First-principles data

formula	space group	functional	result
Ga₂Al₅P₄As₃	R3m, rhombohedral	PET-OMat-S (machine-learned potential)	Hill shear modulus 43.29 GPa; Hill Young's modulus EH 108.4 GPa; second-order elastic constant C11 138.4 GPa; second-order elastic constant C12 44.84 GPa; second-order elastic constant C13 35.29 GPa; second-order elastic constant C33 148.8 GPa
HfNb₃PtIn	P1, triclinic	PET-MAD-S 1.6 (machine-learned potential)	Hill shear modulus 48.95 GPa; Hill Young's modulus EH 132.6 GPa; νH 0.354; polycrystalline P-wave velocity 4.339 km/s; polycrystalline shear wave velocity 2.062 km/s; Debye temperature from elastic constants 261.4 K